Calculated properties

When a substitutional As impurity at the S site (site 3 of 3) in ordered PtS0.6SeTe0.4 (P3m1, trigonal) (on 1 of 9 sublattice sites) is calculated with HSE06+D3(BJ) (remark: doubtful: it includes the strain energy of another functional's geometry), the substitution energy is 0.21 eV.

We ran DFT-PBEsol on a substitutional Al impurity at the Si site (9-fold site) in ZrTaIr2Si2 (P2_1/m, monoclinic) (on 1 of 8 sublattice sites) and found that its substitution energy is 1.03 eV.

We ran PET-OMAD-S (machine-learned potential) on a substitutional Cl impurity at the I site (next to 2 Mg and 1 Sr) in a sheet of SrMg2I6 (on 1 of 18 sublattice sites) and found that its substitution energy is -0.88 eV.

When a substitutional Cl impurity at the Se site (6-fold site) in Bi8Se3 (C2/m, monoclinic) (on 1 of 9 sublattice sites) is calculated with r2SCAN+D3(BJ) (remark: doubtful), the substitution energy is -0.22 eV.

When a substitutional Ru impurity at the Ge site in thortveitite-type scandium digermanate (C2/m, monoclinic) (on 1 of 6 sublattice sites) is calculated with AM05 (remark: doubtful: it includes the strain energy of another functional's geometry), the substitution energy is 3.91 eV.

We ran DFT-PBEsol on a substitutional Ta impurity at the Ti site (site 2 of 2) in Zr2Ti3VC6 (P4/mmm, tetragonal) (on 1 of 12 sublattice sites) and found that its substitution energy is -0.15 eV.

We ran SevenNet-l3i5 (machine-learned potential) on a substitutional Ni impurity at the Cu site (12-fold site) in Hf3Cu4Si2 (P-62m, hexagonal) (on 1 of 12 sublattice sites) and found that its substitution energy is -0.46 eV.

When a substitutional Te impurity at the I site in NpOI (P4/nmm, tetragonal) (on 1 of 8 sublattice sites) is calculated with HSE06+D3(BJ) (remark: doubtful: it includes the strain energy of another functional's geometry), the substitution energy is -1.14 eV.

We ran DFT-PBEsol on F substituting for O in α-PbO2 (Pbcn) (1 in 16) and found that its substitution energy is -2.01 eV.

We ran DFT (r2SCAN) on Pd substituting for Rh in Ti2Rh (I4/mmm) (1 in 9) (remark: doubtful) and found that its substitution energy is 0.79 eV.

We ran rev-vdW-DF2 on W substituting for Ca in SrCaGaSi (Amm2) (1 in 7) and found that its substitution energy is 4.08 eV.

When a substitutional Ag impurity at the Ca site in ilmenite-type calcium metastannate (on 1 of 8 sublattice sites) is calculated with r2SCAN+D3(BJ), the substitution energy is 7.52 eV.

We ran DFT (r2SCAN) on a substitutional Ni impurity at the Cr site (next to 8 Cr) in V3Cr5 (Im-3m, cubic) (on 1 of 20 sublattice sites) and found that its substitution energy is 0.46 eV.

When a substitutional C impurity at the Se site (site 2 of 3) in wurtz-stannite Cu2CdSiSe4 (on 1 of 16 sublattice sites) is calculated with DFT-PBEsol, the substitution energy is 3.40 eV.

When a substitutional Ga impurity at the In site in Ti2InN (P6_3/mmc, hexagonal) (on 1 of 8 sublattice sites) is calculated with DFT (LDA) (remark: doubtful: it includes the strain energy of another functional's geometry), the substitution energy is -0.33 eV.

When a substitutional Bi impurity at the Ta site (site 1 of 2) in 4Hb-tantalum(IV) selenide (P6_3/mmc, hexagonal) (on 1 of 16 sublattice sites) is calculated with DFT (LDA) (remark: doubtful: it includes the strain energy of another functional's geometry), the substitution energy is 3.55 eV.

When a substitutional In impurity at the Li site in ferroelectric lithium metaniobate (on 1 of 8 sublattice sites) is calculated with TM (remark: doubtful: it includes the strain energy of another functional's geometry), the substitution energy is 4.31 eV.

When a substitutional Bi impurity at the Nb site in Hf3NbN4 (R-3m, rhombohedral) (on 1 of 4 sublattice sites) is calculated with r2SCAN+SOC, the substitution energy is 6.96 eV.

We ran hybrid DFT (HSE06) on a substitutional Bi impurity at the Te site in BaH2TeO2F4 (Pmn2_1, orthorhombic) (on 1 of 4 sublattice sites) and found that its substitution energy is 0.89 eV.

We ran DFT-PBEsol on a substitutional Hg impurity at the Ga site (site 3 of 6) in Ga6AlP6As (R3m, rhombohedral) (on 1 of 18 sublattice sites) and found that its substitution energy is 1.65 eV.

When a substitutional Al impurity at the As site in Ta4C2SbAs (P-6m2, hexagonal) (on 1 of 4 sublattice sites) is calculated with rMS-RPBEl (remark: doubtful: it includes the strain energy of another functional's geometry), the substitution energy is 1.44 eV.

We ran DFT (r2SCAN) on a substitutional Zn impurity at the Al site (next to 4 P) in Al4NP3 (Amm2, orthorhombic) (on 1 of 24 sublattice sites) and found that its substitution energy is 1.69 eV.

We ran DFT-PBEsol on Br substituting for Te in Cd3SSeTe (Cc) (1 in 6) and found that its substitution energy is 0.09 eV.

We ran DFT-PBEsol on a substitutional Y impurity at the Sc site (15-fold site) in Sc5Si3 (P6_3/mcm, hexagonal) (on 1 of 30 sublattice sites) and found that its substitution energy is 0.18 eV.

When a substitutional Mg impurity at the Ag site in NaY2AgSe4 (P2/m, monoclinic) (on 1 of 4 sublattice sites) is calculated with DFT-PBEsol, the substitution energy is -1.42 eV.

We ran MACE-MPA-0 (machine-learned potential) on Fe substituting for P in Cu3PS4 (Pmn21) (1 in 4) and found that its substitution energy is -0.10 eV.

We ran DFT-PBEsol on a substitutional W impurity at the Sc site in SrScPt2In (I-4m2, tetragonal) (on 1 of 5 sublattice sites) and found that its substitution energy is 3.13 eV.

When a substitutional Mn impurity at the Sn site (site 1 of 2) in ordered Sn0.5Ge0.5 (P-4m2, tetragonal) (on 1 of 16 sublattice sites) is calculated with LAK (remark: doubtful: it includes the strain energy of another functional's geometry), the substitution energy is 0.90 eV.

We ran PET-OMat-S (machine-learned potential) on Bi substituting for Sn in Ag6InSn (P-6m2) (1 in 6) and found that its substitution energy is 0.31 eV.

We ran DFT (LDA) on a substitutional Ga impurity at the Cd site in CdSnZn2Te4 (I-4, tetragonal) (on 1 of 4 sublattice sites) (remark: doubtful: it includes the strain energy of another functional's geometry) and found that its substitution energy is 0.58 eV.

We ran hybrid DFT (HSE06) on Cu substituting for Fe in L12 Fe3Pt (Pm-3m) (1 in 24) (remark: doubtful: the cell isn't fully relaxed) and found that its substitution energy is -0.93 eV.

When a substitutional Be impurity at the Si site in Hf3Si2 (P4/mbm, tetragonal) (on 1 of 12 sublattice sites) is calculated with DFT-PBEsol, the substitution energy is 1.73 eV.